Simulation summary

According to r2SCAN+U shifted to the HSE06 gap, CaMoO3 (P-1) has a 589 nm refractive index along an indicatrix axis inclined at 44° to a of 2.10, a refractive index at 589 nm approximately along c* of 2.49 and a 589 nm refractive index along an indicatrix axis inclined at 42° to b of 2.64.
At the r2SCAN+rVV10 level, rhombohedral AcNaTe2 (R-3m) shows a hole effective mass in the ab plane of 1.9 m₀ and a mh* along c of 0.48 m₀.
At the DFT (r2SCAN) level, hexagonal TiHfSbAs (P6_3mc) shows an average Bader charge of Hf of 1.60 e, an average Bader charge of Ti of 1.37 e, an average Bader charge of Sb of -1.24 e and an average Bader charge of As of -1.73 e.
According to DFT (r2SCAN), orthorhombic Al2Ga4La (Immm) has a La 5d electron count per atom (filled states) of 2.3, a centroid of the occupied La 5d PDOS (EF = 0) of -2.59 eV, a La 4f electron count per atom (filled states) of 0.2, a centroid of the occupied La 4f PDOS (EF = 0) of -2.05 eV, a Ga 4s electron count per atom (filled states) of 1.0 and a centroid of the occupied Ga 4s PDOS (EF = 0) of -7.12 eV.